First-principles data

- Ru(10-13) GB with S_i at site 1 and S_Ru at the large-volume site: r2SCAN (CP2K, on a learned potential's structure) RA 0.6785 fΩ m²
- oxygen adsorbed on a single atomic layer of rhodium on ruthenium (0001) subjected to +4% strain: the mean of r2SCAN and BEEF-vdW adsorption energy of atomic oxygen at 1/4 monolayer coverage -1.95 eV, work function shift at 1/4 ML coverage 0.41 eV, energy of interchanging the first and second layers of the O-covered surface -0.020 eV per atom
- second configuration of the Ir Σ19(331) GB: LDA (CP2K, on a learned potential's structure) RA 0.4349 fΩ m²
- a Σ9(221) grain boundary in Rh: PET-MAD (a learned potential) grain boundary energy 1.13 J m⁻², excess free volume 0.249 Å
- P hopping along Si³⁺-O-Si⁴⁺ at a rough Si(001)/SiO2 interface (across 2: Si-O-Si 124°) with charge +1: PET-MAD (a learned potential) E_form vs. the atom in crystalline Si and a host of equal charge 5.39 eV, hop reaction energy (EFS − EIS) -0.141 eV
- Σ5(310) tungsten grain boundary with boron segregated to interstitial site 1 in a 3-fold supercell: PET-MAD (a learned potential) segregation energy per point defect -4.01 eV, excess free volume 0.387 Å
- As-for-Si substitution at plane 4, site 2 (4-fold coordinated by Si) in a-Co₀.₅₀Si₀.₅₀-on-Si contact sample 2: a tunnelling model on r2SCAN (VASP, relaxed) log₁₀ of contact resistivity ρc in Ω-cm² -9.46
- 2-fold supercell of a Σ19(331) grain boundary in copper with interstitial carbon at site 1 and sulfur replacing the host atom at the compressed site: PET-MAD (a learned potential, grain ang: 16, relaxed ang: 12) segregation energy per point defect -0.455 eV, excess free volume 0.895 Å
- Se impurity occupying Si site 4 in the amorphous Ti₀.₅₀Si₀.₅₀ contact film on Si (sample 6, neighbouring atoms: 6 Ti and 1 Si): PET-MAD (a learned potential, unrelaxed) impurity segregation energy from the bulk -2.33 eV
- intergranular boundary parallel to (21-30) in Ru: LDA (CP2K, unrelaxed, minimal basis) RA 0.4065 fΩ m²
- Sn for Si in plane 1 (site 3, with 2 Ti and 3 Si as neighbours) at a contact of amorphous Ti0.50Si0.50 on Si, sample 10: r2SCAN (VASP, relaxed) impurity segregation energy from the bulk -0.296 eV, change in n-type Schottky barrier height -0.0288 eV, volume increase due to the dopant 9.69 Å^3
- As moving between two O atoms bonded to the same Si⁴⁺ at the Si(001)/SiO₂ interface (model A, around site 32, with Si–O–Si angles of 167° and 165°): PET-MAD (a learned potential) hop reaction energy (EFS − EIS) 0.257 eV, hopping barrier 0.335 eV
- Rh Σ27(115) GB with interstitial O at site 1 and Cl substituting for Rh at the expanded site: PET-MAD (a learned potential) segregation energy per point defect -1.78 eV, grain boundary energy -1.78 J m⁻², excess free volume 1.53 Å
- oxygen adsorbed on a single atomic layer of ruthenium on iridium (111) subjected to +7.5% strain: PET-MAD (a learned potential) adsorption energy of atomic oxygen at 1/4 monolayer coverage -4.34 eV, differential Ead of O (θ from 1/4 to 1/2 ML) -3.71 eV, differential adsorption energy of oxygen on going from 1/2 to 1 monolayer -2.81 eV, perpendicular O vibrational frequency at 1/4 ML 400 1/cm
- In for Si in plane 3 (site 1, with 4 Si as neighbours) at a contact of amorphous Pt0.50Si0.50 on Si, sample 3: HSE06 + SOC impurity segregation energy from the bulk -0.231 eV, change in n-type Schottky barrier height -0.0332 eV
- O₂ on the bare K(110) surface: HSE06 (our DFT code, cutoff ev: 320) (remark: may be unconverged) work function of the surface before the arrival of O₂ 2.42 eV
- Si(III)–NH–Ge migration path of Ge at the Si(110)–SiO₂ boundary (structure C, bridging O replaced by NH and Si(IV) by Ge, across site 3, Si–O–Si = 130°, -6.0% strain): PET-MAD (a learned potential) energy of formation relative to the atom in the silicon crystal 4.54 eV, hop reaction energy (EFS − EIS) -1.64 eV
- a Σ3(112) grain boundary in Mo with O in hole 3: LDA (SIESTA, unrelaxed, basis: double-ζ polarised, transmission mesh ang: 130) RA 0.8994 fΩ m²
- Ga impurity occupying Ge site 7 in the amorphous Ti₀.₅₀Ge₀.₅₀ contact film on Ge (sample 1, neighbouring atoms: 7 Ti and 1 Ge): r²SCAN volume increase due to the dopant 2.03 Å^3, residual energy after dopant removal 0.00015 eV, size of the volume change retained after the dopant is taken out 0.20 Å^3
- Si diffusion hop via the Si³⁺-O-Si⁴⁺ bridge in Si(110)/SiO₂ interface model D (across 28, ∠Si-O-Si = 158°): PET-MAD (a learned potential) energy of formation relative to the atom in the silicon crystal 3.93 eV, hop reaction energy (EFS − EIS) 0.161 eV
- boron replacing silicon at site 1 (surrounded by 3 Ge and 1 Si) in atomic layer 2 of sample 4 of an amorphous Ti₀.₅₀(Si,Ge)0.50 contact on Si₀.₅Ge₀.₅: HSE06 + SOC impurity segregation energy from the bulk -0.567 eV, change in n-type Schottky barrier height 0.106 eV
- As for Si in the film (site 6, with 7 Ti and 2 Si as neighbours) at a contact of amorphous Ti0.50Si0.50 on Si, wide sample 3: HSE06 + SOC impurity segregation energy from the bulk -0.591 eV, change in n-type Schottky barrier height 0.00285 eV
- C hopping along Si⁰-Si¹⁺-O at a Si(111)/SiO2 interface, model A (entry 75: Si-Si 2.45 Å, Si-O-Si 151°) at -6.0% strain: PET-MAD (a learned potential) hop reaction energy (EFS − EIS) 3.04 eV, hopping barrier 3.21 eV
- oxygen on the (0001) face of hafnium: BEEF-vdW (Quantum ESPRESSO, free layers: 2, layers: 6, spin orbit: False) adsorption energy of atomic oxygen at 1/4 monolayer coverage -6.06 eV, differential Ead of O (θ from 1/4 to 1/2 ML) -5.83 eV, work function shift at 1/4 ML coverage -0.33 eV, perpendicular O vibrational frequency at 1/4 ML 432 1/cm
- oxygen on a monolayer of Pd on Pt(111) at +2% strain: HSE06 (VASP) adsorption energy of atomic oxygen at 1/4 monolayer coverage -1.34 eV, work function shift at 1/4 ML coverage 0.67 eV
- atomic oxygen on a Ti monolayer on Pt/Ti(0001) at a strain of +5%: PET-MAD (a learned potential) adsorption energy of atomic oxygen at 1/4 monolayer coverage -7.43 eV, differential Ead of O (θ from 1/4 to 1/2 ML) -7.22 eV, differential adsorption energy of oxygen on going from 1/2 to 1 monolayer -6.59 eV, perpendicular O vibrational frequency at 1/4 ML 436 1/cm
- In for Si in plane 4 (site 8, with 4 Si as neighbours) at a contact of amorphous Ti0.50Si0.50 on Si, wide sample 9: r2SCAN (VASP, relaxed) impurity segregation energy from the bulk -0.658 eV, change in n-type Schottky barrier height 0.329 eV, volume increase due to the dopant 8.48 Å^3
- oxygen on a monolayer of Mo on W on Mo(110) at +9% strain: r2SCAN (our DFT code, free layers: 2, layers: 4) adsorption energy of atomic oxygen at 1/4 monolayer coverage -4.36 eV, differential Ead of O (θ from 1/4 to 1/2 ML) -4.18 eV, differential adsorption energy of oxygen on going from 1/2 to 1 monolayer -3.70 eV, perpendicular O vibrational frequency at 1/4 ML 440 1/cm
- insertion of AlCl into the H₃SiH₂Si–Cl bond: MP2 (Psi4) binding energy of the pre-reaction complex 14.58 kJ/mol, ΔE‡_ins 52.98 kJ/mol, energy of reaction -149.67 kJ/mol
- aluminum replacing silicon at site 2 (surrounded by 2 Ge and 2 Si) in atomic layer 2 of sample 3 of an amorphous Ti₀.₅₀(Si,Ge)0.50 contact on Si₀.₅Ge₀.₅: HSE06 + SOC impurity segregation energy from the bulk -0.789 eV, change in n-type Schottky barrier height 0.197 eV
- oxygen adsorbed on a single atomic layer of ruthenium on rhenium (0001) subjected to +1.5% strain: the mean of r2SCAN and BEEF-vdW (remark: may be unconverged) work function shift at 1/4 ML coverage 0.52 eV
- Ru (20-21) GB with O_i (site 1) + B_i (site 3) + O_Ru (loose site): PET-MAD (a learned potential) segregation energy per point defect -1.29 eV, excess free volume 1.17 Å